{"compound": "In2Al2BAs5", "space_group": "Cm", "system": "(010) surface, 6.0 Å film", "method": "LDA", "surface energy [J/m2]": 0.79}
{"compound": "tetragonal HfO₂", "method": "r2SCAN", "remark": "doubtful: it includes the strain energy of another functional's geometry", "formation energy [eV/atom]": -3.75, "experimental value": "HfO2 (phase not stated): formation enthalpy -1120 kJ/mol (298 K)"}